First-principles data

Calculations on Pb4SSe2Te in R3m, no. 160 (R3m-type order, 30% pairs of dissimilar atoms) with HSE yield an energy measured from that of the R3m ordering with an unlike-pair fraction of 20% of 0.047 meV/atom.